DFT results

Formula  Case  Method  Remark  Result
clean (11-20) surface of AlN  reaction Be (adatom) + Al (top layer) → Be (top layer) + Al (adatom) (an adatom's exchange into the top layer), 1.07 nm² cell  ωB97M-V//r2SCAN+rVV10  not checked against measurements  activation barrier 1.21 eV; reverse activation barrier E_a(rev) 1.83 eV
hydroxyl-covered α-Al2O3(0001) surface bearing 15.3 bridging OH groups nm⁻²  reaction O-H* + MoF6 → O-MoF5* + HF (first ligand exchange), 1.37 nm² cell  rev-vdW-DF2//r2SCAN+rVV10  r2SCAN+rVV10 missed its lab check on barriers  activation energy from an intermediate 0.29 eV; transition-state energy relative to the separated reactants -0.50 eV; activation energy of the reverse reaction starting from an intermediate 0.74 eV; maximum uphill energy along the full pathway through desorption, from any state to any later one 0.65 eV
otherwise hydrogen-covered silicon (001)-(2×1) surface  reaction Si3H8(g) → SiH(SiH3)2* + H* (dissociative adsorption) at the two atoms of one dimer (bare Si and bare Si), 2.36 nm² cell  HSE06-D3(BJ)//r2SCAN+rVV10  r2SCAN+rVV10 missed its lab check on barriers  barrier height referenced to the adsorbed state 0.31 eV; transition-state energy relative to the separated reactants -0.58 eV; reverse activation barrier E_a(rev) 2.33 eV; overall energy barrier (largest rise from any state to a later one) 0.31 eV
unpassivated, adsorbate-free Si(001) surface, 2×1  reaction Ge2H6(g) → Ge2H5* + H* (dissociative adsorption; Ge2H5 goes to the Ge atom and H to the Si atom) at neighbouring atoms of two dimers in one row (bare Si and bare Ge), 2.36 nm² cell  r2SCAN+rVV10  this method missed its lab check on barriers  barrier height referenced to the adsorbed state 0.26 eV; transition-state energy relative to the separated reactants -0.44 eV; reverse activation barrier E_a(rev) 1.69 eV; overall energy barrier (largest rise from any state to a later one) 0.26 eV
amorphous Si3N4 with 4.3 NH2 and 4.3 NH per nm²  reaction NH2* + Hhfac → hfac* + NH3 (Hhfac = hexafluoroacetylacetone (enol)), 1.16 nm² cell  ωB97M-V//r2SCAN+rVV10  r2SCAN+rVV10 missed its lab check on barriers; a lower path may exist; its edge-sharing tetrahedra may be unusually reactive; one patch of a glass that a learned potential made; the slab has a lower form  surface reaction barrier starting from the adsorbed state 0.73 eV; transition-state energy relative to the separated reactants -0.14 eV
Cu2O(100) with 5.6 bridging OH/nm² (model of native copper oxide)  reaction Ru(EtCp)(NC4H4) → C11H12NRu* + H* (by C-H scission; Ru(EtCp)(NC4H4) = (ethylcyclopentadienyl)(pyrrolyl)ruthenium), 1.43 nm² cell  r2SCAN+rVV10  this method missed its lab check on barriers  surface reaction barrier starting from the adsorbed state 1.57 eV; transition-state energy relative to the separated reactants 0.39 eV
native cobalt oxide, modelled as wurtzite CoO(0001) with 5.7 bridging OH/nm²  reaction MoCl5 → MoCl4* + Cl*, 1.40 nm² cell  HSE06-D3(BJ)//r2SCAN+rVV10  r2SCAN+rVV10 missed its lab check on barriers; a higher saddle may lie on the way; a lower path may exist; includes a rearrangement of the surface; other bonds change too  surface reaction barrier starting from the adsorbed state 0.44 eV
amorphous SiO2 with 4.1 OH per nm²  etch step (*O)3Si(OH) + H3PO4(g) → (*O)2Si(OH)(OPO(OH)2) + *OH (H3PO4 breaking the Si-O back bond), at the Si that starts bonded to O at 1.59, O at 1.62, O at 1.64 and O at 1.65 Å, whose 1.65 Å bond breaks, 1.45 nm² cell  r2SCAN+rVV10  this method missed its lab check on barriers; a higher saddle may lie on the way; one patch of a glass that a learned potential made; one site of one small amorphous model; the surface is metastable, as it has a lower form  E_act (adsorbed reactants → TS) 1.11 eV; transition-state energy relative to the separated reactants -0.36 eV; backward barrier 1.03 eV